Crystal; Symmetry; System; Functional; Remark; Result
lanthanum yttriate; P2₁/m; -; DFT-PBEsol; doubtful; direction-averaged hole mass mh (harmonic mean) 4.078 mₑ
Al2Te3; R3; +4.5% shear strain between [1-100] and [0001]; DFT (LDA); -; "direction-averaged hole mass mh (harmonic mean) 0.430 mₑ; elastic strain energy 2.568 meV per atom; tangential stress 0.599 GPa"
chromous iodide; P2₁; -; r2SCAN+D3(BJ); doubtful; direction-averaged hole mass mh (harmonic mean) 2.083 mₑ
SrSnF₄; P2₁; -; mBJ; -; direction-averaged hole mass mh (harmonic mean) 2.132 mₑ
Ga₃AlO₆; Cm; strained +0.75% in shear between [100] and [010]; DFT-PBEsol; doubtful: the differences between the cells may be largely numerical noise or rounding; direction-averaged hole mass mh (harmonic mean) 3.193 mₑ
LaScBr4Cl2; Pm; +0.75% uniaxial strain along [001]; DFT-PBEsol; doubtful: it relaxed to a cell whose proportions differ from the given one's by over 8%; "direction-averaged hole mass mh (harmonic mean) 1.684 mₑ; elastic strain energy 0.047 meV per atom; longitudinal stress in uniaxial tension (+) or compression (−) 0.066 GPa"
W₂Mo₂S₅Se₃; Pm; +1.2% [100] uniaxial strain; GFN1-xTB (tight binding); -; "direction-averaged hole mass mh (harmonic mean) 0.973 mₑ; elastic strain energy 1.266 meV per atom; longitudinal stress in uniaxial tension (+) or compression (−) 1.856 GPa"
GeSi3O8; P3; +0.8% uniaxial strain along [0001]; DFT (LDA); -; direction-averaged hole mass mh (harmonic mean) 1.796 mₑ
Pb₈S₃Se₅; Pm; +0.8% (001) biaxial strain; DFT-PBEsol; -; direction-averaged hole mass mh (harmonic mean) 0.117 mₑ
Rb₂SCl₃I₃; R3m; -; DFT-PBEsol; -; direction-averaged hole mass mh (harmonic mean) 0.816 mₑ
Hf2GeSiO8; Cmm2; +5.4% shear strain between [001] and [100]; GLLB-SC; -; direction-averaged hole mass mh (harmonic mean) 3.058 mₑ
Cs₂RbTaSe₈; I-42m; -; DFT-r2SCAN; -; "direction-averaged hole mass mh (harmonic mean) 1.494 mₑ; polycrystalline shear modulus in the Voigt-Reuss-Hill approximation 7.23 GPa; VRH Young's modulus 18.75 GPa; C11 32.08 GPa; C12 10.79 GPa"
GeSiO4; Pmma; -; SCAN; doubtful; direction-averaged hole mass mh (harmonic mean) 2.008 mₑ
KScPb₂O₆; Amm2; using the KScTi₂O₆ cell parameters; DFT-PBE; doubtful; direction-averaged hole mass mh (harmonic mean) 1.399 mₑ
HfSi3O8; P2; -0.75% biaxial strain in the (001) plane; DFT-PBE; doubtful; direction-averaged hole mass mh (harmonic mean) 1.894 mₑ
MgLaLuO4; I4mm; -; DFT-r2SCAN; -; direction-averaged hole mass mh (harmonic mean) 2.074 mₑ